LDA gives Ti6Sc2N (P-3m1) (remark: doubtful: the average over energy may be far from the value at the Fermi level itself, and can even change the other way) a density of states within about 0.2 eV of the Fermi energy of 1.161 states/eV per atom.

r2SCAN gives FeVO4 (Cmmm, no. 65) (remark: doubtful: the cell may not be fully relaxed) a magnetic moment of 0.82 μB per atom.